Within SG4, the (110) surface of Ta3Mo3C4 in P4mm (slab thickness = 4.4 Å) (remark: doubtful: it includes the strain energy of another functional's geometry) is found to have a surface energy σ of 2.05 J/m2. The (110) surface of Ir4CoAl5 in P4/mmm (slab thickness = 4.2 Å) was studied in PBEsol, where its surface energy σ equals 2.43 J/m2.